* Ag2SiO3 in P212121, No. 19: the study of doping limits (r2SCAN, against HSE06's band edges) n-type doping limit below the conduction-band bottom 0.261 eV, p-type doping limit above the valence-band top -0.35 eV
* Ca2Mg(CO3)3 in P31c: r2SCAN+rVV10 bulk modulus 96 GPa
* CrP in Pnma, No. 62: r²SCAN largest atomic moment 2.33 μB, magnetisation 0.00 T, size of the spin polarisation at Fermi level 0.00 %, lead of parallel spins over the best other order -72.8 meV per magnetic atom
* Sc3Sn(10-10) surface in P63/mmc, No. 194: r²SCAN work function 3.7 eV
* Tl2HgSiSe4 in I-42m, No. 121: HSE calculated least direct gap 1.32 eV, calculated band gap with spin-orbit coupling 1.10 eV
* CoMn2O4 in I41/amd, No. 141: r2SCAN+U+rVV10 (remark: the magnetic order is undecided) net magnetic moment 0.0 μB per atom [experimental value: CoMn2O4 (spinel): saturation moment per atom 0.014 μB (4 K)]
* Na2ZrGeO5 in P21/c, No. 14: HSE calculated least direct gap 5.22 eV, calculated band gap with spin-orbit coupling 5.22 eV
* Sc4Ru3Ga in R-3m, No. 166: r²SCAN surface energy of the lowest termination of the easiest face 1.35 J/m²
* NaNiIO6 in P312, No. 149: r2SCAN+U+rVV10 bulk modulus 76 GPa
* CoAl4 in Cmmm, No. 65, neutral Co-site vacancy, Co-rich: r²SCAN formation energy 2.1 eV
* BaCu8Mg2V6O26 in Pm: r2SCAN+U net magnetic moment 0.0 μB per atom
* Ba4Nb2O9 in P63/m, No. 176: r²SCAN volume 18 Å³ per atom
* LiSbF4 in P213, No. 198: r2SCAN+rVV10 density 4.34 g/cm³, energy above competing phases -1 meV/atom, cohesive energy 4.05 eV/atom
* Mg8InSb7F40 in P1, No. 1: r²SCAN shear modulus 30 GPa, Young's modulus 74 GPa
* cubic Laves phase PrPt2(331) surface: r²SCAN work function 3.4 eV
* Hf3SiO8 in I-42m: r2SCAN+rVV10 net magnetic moment 0.0 μB per atom